thortveitite-type cadmium pyrovanadate; r2SCANh; static dielectric constant κ 11.6
Cd1 Mg1 Te2 [P-4m2, tetragonal], temperature: 300, mass of: Cd, mass: 65.4; Boltzmann equation in r2SCAN+rVV10, with Cd's mass set to 65.4; κ_l,avg (300 K, BTE, r2SCAN, mass of one element modified) 7.84 W m⁻¹ K⁻¹; largest principal value of the r2SCAN BTE lattice thermal conductivity tensor at room temperature with the mass of one element artificially altered 7.98 W m⁻¹ K⁻¹; κ_lat along the lowest-conductivity axis (T = 300 K, BTE, r²SCAN, mass of one atomic species changed) 7.55 W m⁻¹ K⁻¹; r2SCAN-BTE phonon thermal conductivity anisotropy factor (highest/lowest direction) at room temperature after changing the atomic mass of one element 1.06; κ_lat (avg., isotopically pure, 300 K, r2SCAN-BTE, mass of one element modified) 8.06 W m⁻¹ K⁻¹; mean phonon Γ/ω at room temperature (r2SCAN BTE, atomic mass of one species altered) 1.24 %
Hg3 Mg1 S4 (001) [I-42m, tetragonal]; r2SCAN meta-GGA; specific surface energy 0.22 J/m²
Ba3 Ir1 [Pnma, orthorhombic]; r2SCAN meta-GGA; maximum atomic magnetic moment μ_max 0.02 μB; magnetisation μ_0M 0.02 T; magnitude of the spin polarization at the Fermi level 1 %
Ti2CH [R-3m]; r2SCAN meta-GGA; compression modulus 171 GPa
A15 trimolybdenum silicide (321); r2SCAN meta-GGA; specific surface energy 2.94 J/m²
Ag1 Ga1 O4 Si1 [R3c, rhombohedral]; r2SCAN meta-GGA; static dielectric constant κ 4.4
Cd2 Se1 Te3 Zn2 [C2, monoclinic]; HSE06 hybrid DFT; BTE-calculated κ_latt in the direction of easiest heat flow at room temperature (DFT-HSE06) 5.52 W m⁻¹ K⁻¹
Ba2 O7 Sr1 Ti2 [I4/mmm, tetragonal]; HSE06 hybrid DFT; V/N 13.8 Å³ per atom
Al2 As1 Sb1 [I-42d, tetragonal]; r2SCAN meta-GGA; compression modulus 65 GPa
Be2 Nd2 O7 Si1 [P-421m, tetragonal]; DD-r2SCANH (remark: 4f levels left out); smallest vertical gap relative to the band gap E_g, both from DD-r2SCANH 0.00 eV
chalcopyrite zinc silicon arsenide; HSE06 hybrid DFT; calculated direct band gap 1.74 eV; vs observed: smallest direct gap = 2.13 eV (chalcopyrite, 300 K, A transition, pseudodirect material)
C3 Nb2 Zr1 [Immm, orthorhombic]; r2SCAN meta-GGA; relative spread of the superconducting gap Δ_k across the Fermi surface in r2SCAN 31 %; clean-limit coherence length 62 nm; London magnetic penetration depth of the defect-free crystal from r2SCAN 43 nm; λ⟨ω²⟩ (r2SCAN) 1253 meV²; logarithmic average phonon frequency ω_log in r2SCAN 28.1 meV
TlPb4Se5 [I4/mmm]; r2SCAN meta-GGA; calculated energy band gap 0.00 eV
Cs2 O1 Rb2 (010) [Pbam, orthorhombic]; r2SCAN+rVV10; vacuum work function 2.13 eV
Bi3 S6 Sc1 [R-3, rhombohedral]; HSE06 hybrid DFT; μ_n along the channel 8.2 cm²/Vs; channel electron scattering rate Γ_POP due to polar optical phonons 131.5 per ps
Cu2 Er1 Ga2 [P4/nmm, tetragonal]; r2SCAN meta-GGA (remark: 4f moments left out); net magnetic moment μ 0.00 μB/atom
In2SbP [I-42d], (102) surface; r2SCAN+rVV10; specific surface energy 0.67 J/m²
CaNiRuB2 [Fdd2]; r2SCAN meta-GGA; D_calc 5.50 g/cm³; energy above the lowest-energy combination of other phases 12 meV per atom; cohesive energy (E_coh) 5.53 eV per atom; electronic DOS g(E_F) 0.21 per eV per atom
Pt1 Se1 Sn1 [P213, cubic], temperature: 300, grain: 20; DFT (PBEsol); phonon thermal conductivity κ_ph in the best heat-conducting direction at room temperature (Boltzmann transport, PBEsol functional) 12.63 W m⁻¹ K⁻¹; average κ_L at room temperature without isotope scattering (PBEsol, phonon BTE) 12.89 W m⁻¹ K⁻¹; relative contribution of four-phonon processes to the scattering of heat-carrying modes at room temperature, from the Boltzmann transport equation with the PBEsol functional 3.4 %; phonon mean free path at 50% cumulative lattice thermal conductivity at room temperature (BTE, PBEsol) 141.2 nm; κ_L along a at room temperature (PBEsol, phonon BTE) 12.63 W m⁻¹ K⁻¹; PBEsol phonon thermal conductivity in the b direction at room temperature from Boltzmann transport theory 12.63 W m⁻¹ K⁻¹
CsIn3O5 [Pnma]; r2SCAN meta-GGA; electron density-of-states effective mass 0.28 m_0; m*_DOS,h 9.06 m_0; smallest vertical gap to the next band up among states near the conduction band edge 0.80 eV; electron effective mass in the lightest direction 0.28 m_0; largest principal value of the conduction-band effective mass tensor 0.32 m_0; abs(E_c↑ − E_c↓) 0.00 eV
Ir1 Ni1 O6 Sr2 [I4/m, tetragonal]; r2SCAN meta-GGA; net magnetic moment μ 0.00 μB/atom
Si3 Sn1 Ti2 [C2221, orthorhombic]; r2SCAN meta-GGA; absorption length at 30.4 nm (TDDFT) 19.3 nm; absorption length at 58.4 nm (TDDFT) 64.1 nm; reflectivity at 30.4 nm (TDDFT) 0.39 %; reflectivity at 58.4 nm (TDDFT) 6.2 %
O9 Ra2 Ta5 [P4/mmm, tetragonal]; Eliashberg theory (on r2SCAN's linear response, with PBEsol's spin-orbit correction); Sommerfeld constant from r2SCAN with any spin-orbit coupling correction included 6.12 mJ/(mol K²); anisotropic Eliashberg Tc with the r2SCAN functional (incl. SOC correction, if any) 3.0 K; electron-phonon coupling constant λ 0.23; superconducting transition temperature from isotropic Eliashberg theory 0.0 K; r2SCAN λ⟨ω²⟩ with spin-orbit correction where applied 365 meV²; logarithmic average phonon frequency ω_log in r2SCAN, including any spin-orbit correction 29.5 meV